Calculated properties

PET-OMat-S (machine-learned potential) gives Ni2GeSi (P4/nmm, #129) (-1.5% isotropic strain within the (001) plane) a strain energy of 4.149 meV atom⁻¹ and an average in-plane stress (tensile positive) of -3.630 GPa.
vdW-DF3-opt1 gives PrMo2Si2C (P4/mmm, #123) a DOS near EF (about ±0.2 eV) of 0.517 states/eV per atom.
SevenNet-l3i5 (machine-learned potential) gives CaGa2Sb (P4/mmm, #123) an E_f of -0.40 eV/atom.
r2SCAN meta-GGA gives Mg2PtSn (Cmc21, #36) a DOS near EF (about ±0.2 eV) of 0.315 states/eV per atom.